Computed values

BeO(110) surface (space group F-43m), thickness t = 13.4 Å
functional: HISS
conduction band minimum below the vacuum level: 0.9 eV
experiment: BeO (P63mc): electron affinity 1.5 eV

In3Ga2As3Sb2 (space group Imm2), (010) surface, 8.7 Å film
functional: r2SCAN
conduction band minimum below the vacuum level: 4.1 eV

Ca2NCl(11-20) surface (space group P6_3/mmc), thickness t = 7.2 Å
functional: PBEsol
conduction band minimum below the vacuum level: 1.7 eV

MgCd3Te4(010) surface (space group Cm), thickness t = 11.5 Å
functional: r2SCAN
conduction band minimum below the vacuum level: 3.6 eV

Al2BP3(100) surface (space group Imm2), thickness t = 9.0 Å
functional: r²SCAN+D3(BJ)
conduction band minimum below the vacuum level: 4.6 eV

BaSiF6 (space group Fm-3m), (110) surface, 15.1 Å film
functional: r²SCAN+D4
conduction band minimum below the vacuum level: 1.7 eV

LaGaSe2 (space group Pmc21), (010) surface, 11.6 Å film
functional: HSE06
conduction band minimum below the vacuum level: 2.6 eV

Ga5As3Sb2 (space group I-4m2), (100) surface, 8.3 Å film
functional: MS-PBEl
conduction band minimum below the vacuum level: 4.0 eV

BPSe4 (space group I-4), (100) surface, 5.6 Å film
functional: PBEsol
conduction band minimum below the vacuum level: 4.3 eV

ScGaO3(001) surface (space group C2/c), thickness t = 10.6 Å
functional: r2SCAN
conduction band minimum below the vacuum level: 2.9 eV

In7GaSe8 (space group Cm), sheet, thickness 1 layer
functional: HSE06+D3(BJ)
remark: doubtful
conduction band minimum below the vacuum level: 4.0 eV

CoCl3 (space group P-31m), sheet, thickness of 3 layers
functional: r2SCAN
conduction band minimum below the vacuum level: 5.4 eV